DFT results

Within GGA-PBEsol, interstitial Mn diffusion in bixbyite indium oxide (space group Ia-3) (path: the lowest for long-range travel, charge +3) (remark: depends on the cell's size; a rival form or path lies close; the supercell may bias an open shell's anisotropy; not checked against measurements) is found to have a strain derivative of the migration barrier for biaxial strain in the (001) plane (tensile positive), minimum over orientations of -63 meV/%, a strain derivative of the migration barrier for biaxial strain in the (001) plane (tensile positive), maximum over orientations of -38 meV/%, a lower limit over orientations of the slope of hopping barrier versus tensile strain, uniaxial loading along [110] of -27 meV/% and a maximum strain derivative of the migration barrier over orientations, uniaxial stress along [110] (tensile strain positive) of 2 meV/%.